Computed values

According to optB88-vdW//rev-vdW-DF2, the reaction Rh(CH3C(O)CHC(CH2)O)(acac)* → Rh(acac)* + CH3C(O)CHC(CH2)O* on Si-terminated MnP-type RhSi(011) (axes b < a < c) (acac: acetylacetonate) (remark: the same calculation in rev-vdW-DF2 missed its lab check; the surface itself rearranges; the saddle is mainly another motion than the bond's breaking) has a barrier height from the adsorbed reactant to the transition state of 0.14 eV.
At the RPBE//rev-vdW-DF2 level, HCOOH* → HCOO* + H* on Mo(110) precovered with 5.3 Cl/nm² (simulation cell of 1.12 nm² in the surface plane) (remark: the layer rearranges into a higher form than its reference, and a lower one may exist; the barrier may be too high, as the path starts above the reactants' lowest state) shows a barrier height from the adsorbed reactant to the transition state of 0.29 eV and an activation energy of the reverse reaction from the separately adsorbed products of 1.61 eV.
At the rev-vdW-DF2 level, CH2NCH2(a) → CH2N(a) + CH2(a) at the Si-terminated WSi2(112) surface, tetragonal polymorph (remark: this method missed its lab check; the surface itself rearranges) shows a barrier height from the adsorbed reactant to the transition state of 1.83 eV.
According to rev-vdW-DF2, the splitting of surface-bound MoI into adsorbed molybdenum and iodine atoms on Si-terminated tetragonal MoSi2(112) (remark: this method missed its lab check) has a barrier height from the adsorbed reactant to the transition state of 0.79 eV.
At the RPBE//rev-vdW-DF2 level, I elimination from adsorbed cyclo[C(CH2CH3)(SiI2)CHCHCHCH] to adsorbed cyclo[C(CH2CH3)(SiI)CHCHCHCH] plus adsorbed I on the Si-terminated CoSi2(111) surface (remark: the saddle has no imaginary mode on a rigid slab) shows a barrier height from the adsorbed reactant to the transition state of 0.02 eV.
According to optB88-vdW//rev-vdW-DF2, PH2* → PH* + H* on Co(0001) (remark: the same calculation in rev-vdW-DF2 missed its lab check; the saddle is mainly another motion than the bond's breaking) has a barrier height from the adsorbed reactant to the transition state of 0.10 eV.
According to optB88-vdW//rev-vdW-DF2, AlHCl* → AlH* + Cl* on Ir(111) (remark: the same calculation in rev-vdW-DF2 missed its lab check; a bond is so stretched that an adsorbate may be little more than its pieces; the barrier may be far too high, as the path may not begin at the reactant's lowest pose) has a barrier height from the adsorbed reactant to the transition state of 1.35 eV.
At the r²SCAN+rVV10//rev-vdW-DF2 level, the elementary step cyclo-C5* → CCCCC* on the Ru(0001) surface (ring-C5: a ring of bare carbon atoms) (remark: the same calculation in rev-vdW-DF2 missed its lab check) shows a barrier height from the adsorbed reactant to the transition state of 0.35 eV.